Simulation summary

Crystal & Space group & Functional & Effective hole mass along a direction 12° from the a axis [m_e] & Hole effective mass at 12 degrees from the direction perpendicular to the ab plane [m_e] \\
\hline
La$_{3}$Cr$_{2}$AmV$_{2}$O$_{12}$ & P2 & r²SCAN+U & 4.2 & 14 \\